GeV2O4F2 (space group Pnma, #62) by r2SCAN+U → elastic shear modulus 63.2 GPa, Young's modulus 161 GPa, Poisson's ratio σ 0.27, ρ 4.44 g/cm3, bulk modulus 116 GPa, elastic anisotropy (universal index) 0.28
NbCoPt6 (space group C2/m) by r2SCAN+SOC → magnetocrystalline anisotropy constant 2.45 MJ/m³, E_MAE 1.9 meV per magnetic atom, anisotropy field 25 T, κ (magnetic hardness) 7.25, upper bound on (BH)_max 12 kJ/m³, spin contribution to the magnetization 0.24 T
Nb3WSe8 (space group Cm, #8) by r2SCAN+rVV10 → density of electronic states at εF 0.15 per eV per atom
HfPt9Ga2 (space group P4/mmm, #123) by DFT (r2SCAN) (remark: metallic, and in good metals electrons carry most of the heat) → B/G ratio 2.88, P-wave velocity VP 4.33 km/s, vt 2.11 km/s, average acoustic velocity 2.37 km/s, TD 284 K, minimum lattice thermal conductivity κ_min 0.77 W/(m K)
YMnO4 (space group I41/amd, #141) by r2SCAN+U shifted to the HSE06 gap → threshold energy for direct absorption of 1 per micrometer 3.37 eV, calculated excess of the optical onset over the energy gap 0.28 eV, threshold energy for direct absorption of 10 per micrometer 3.45 eV, direct-transition absorption coefficient α(589 nm) 0.00 per μm, theoretical maximum power conversion efficiency of a 0.5 μm thick solar cell from direct absorption 1.8 %
CaZnGa6 (space group P4/mmm, #123) by DFT (r2SCAN) → average QTAIM atomic volume of Ca 15.1 Å³, average QTAIM atomic volume of Zn 15.8 Å³, average QTAIM atomic volume of Ga 20.4 Å³
ZnC2O4·2H2O (space group C2/c) by r2SCAN+rVV10 → B/G ratio 2.10, P-wave velocity VP 4.65 km/s, vt 2.51 km/s, average acoustic velocity 2.80 km/s, TD 403 K, minimum lattice thermal conductivity κ_min 1.3 W/(m K)
C11H12ClN3S2 (space group P-1, #2) by r2SCAN+rVV10 → second-order elastic constant C11 24.7 GPa, second-order elastic constant C12 9.9 GPa, second-order elastic constant C13 9.1 GPa, second-order elastic constant C22 21.0 GPa, second-order elastic constant C23 10.9 GPa, second-order elastic constant C33 18.7 GPa
Ba8PtSi2O14 (space group C2/m, #12) by DFT (r2SCAN) → second-order elastic constant C11 161 GPa, second-order elastic constant C12 59.6 GPa, second-order elastic constant C13 59.5 GPa, second-order elastic constant C22 122 GPa, second-order elastic constant C23 44.9 GPa, second-order elastic constant C33 141 GPa
HfZrTiNi2Pd2As4 (space group Pm, #6) by DFT (r2SCAN) → ⟨q_Bader⟩(Hf) 1.75 e, ⟨q_Bader⟩(Zr) 1.66 e, ⟨q_Bader⟩(Ti) 1.41 e, ⟨q_Bader⟩(Ni) -0.13 e, ⟨q_Bader⟩(Pd) -0.48 e, ⟨q_Bader⟩(As) -0.90 e
La5Mo2O12 (space group P1) by r2SCAN+U shifted to the HSE06 gap → n (λ = 589 nm, E at 11° to c) 2.13, refractive index at 589 nm for light polarized at 23° to b 2.27, refractive index at 589 nm for light polarized at 16° to a 2.34
ScMo (space group P4/nmm, #129) by DFT (r2SCAN) → formation enthalpy 0.02 eV atom⁻¹